Calculated properties

## MgO, N_O-Na_Mg associate, charge +3, spin 1/2, about C1 symmetry, nucleus: Na with 5 O at 2.13 to 2.27 Å and 1 N at 2.31 Å, part of the defect, 2.31 Å from the atom with the most spin
PBEsol on HSE06 geometries results
quadrupole coupling eQVzz/h of ²³Na: 3.41 MHz
net spin on the atom (in its Voronoi cell): 0.002 electrons

## tetragonal SrTiO3, Na_Sr-Na_Sr associate, charge -1, spin 1/2, about C1 symmetry, nucleus: Na with 8 O at 2.54 to 2.85 Å, part of the defect, 2.83 Å from the atom with the most spin
r²SCAN on HSE06 geometries results
remark: this charge is never the stable one; some of the distortion may be the host's own
quadrupole coupling eQVzz/h of ²³Na: 0.53 MHz
net spin on the atom (in its Voronoi cell): -0.001 electrons

## wurtzite AlN (space group P63mc), Na on Al's site, charge +1, spin 3/2, about C3v symmetry, nucleus: Na with 4 N at 2.19 to 2.22 Å, part of the defect, 2.19 Å from the atom with the most spin
r²SCAN on HSE06 geometries results
quadrupole coupling eQVzz/h of ²³Na: -1.51 MHz
net spin on the atom (in its Voronoi cell): 0.077 electrons